Computed values

Calculations on an In atom (bonded to 6 O; to 5 O without the defect; 2.60 Å from the defect) at interstitial H (charge +1; as a hydroxyl; nearest metals Zn at 2.5 Å, Ga at 2.5 Å, In at 2.6 Å, Zn at 2.6 Å and In at 2.9 Å) in amorphous-phase InGaZnO4 with HSE06 on r²SCAN geometries (remark: such values missed their lab check, which had only other elements; a learned potential made the glass; includes a lasting rearrangement of the glass) yield a ¹¹⁵In nuclear quadrupole coupling constant (C_Q) of 384 MHz.